| Compound | Symmetry | Method | net magnetic moment μ [μB/atom] |
|---|---|---|---|
| NbZrO3N | Pca21 | HSEsol | 0.00 |
| HfP | P-6m2 | PBEsol | 0.17 |
| HgCs2SbCl6 | Fm-3m | r2SCAN+rVV10 | 0.00 |
| IrNi2Ba2 | R-3m | r2SCAN+rVV10 | 0.00 |
| AuSb2 | Pa-3 | r2SCAN+rVV10 | 0.00 |
| LiBi2 | Pnnm | r2SCAN | 0.00 |
| CrN2 | P63/mmc | r2SCAN | 0.00 |
| AgO | P42/mmc | HSE06 | 0.00 |
| WBaO4-II | - | r2SCAN | 0.00 |
| Mo2BaK2O8 | R3m | r2SCAN+rVV10 | 0.00 |
| Ta5Ru3 | Im-3m | r2SCAN | 0.00 |
| CoFe2Na3As3 | Pmmn | r2SCAN | 0.00 |